Simulation summary

LDA run on Al5N3As2 (C2) finished: me* = 0.28 mₑ
rev-vdW-DF2 run on monoclinic Hf2Pt4S16TiZr (No. 12) finished: me* = 0.49 mₑ
AM05 run on orthorhombic In2STe (No. 31) (remark: doubtful: the k-points may have missed a band edge, or a crossing of bands) finished: me* = 0.24 mₑ
rVV10 run on monoclinic Bi2I2SSe (No. 6) finished: me* = 0.23 mₑ